UNiCu₄ (No. 216) by DFT-HSE06 -> heat of formation 0.1 eV/atom